Computed values

- the reaction (MeCp)* + O* → cyclo[C(CH2)CHCHCHCH]* + OH* on Ru(0001): r2SCAN+rVV10//rev-vdW-DF2 (remark: the same calculation in rev-vdW-DF2 missed its lab check) E_a relative to separately adsorbed reactants 1.34 eV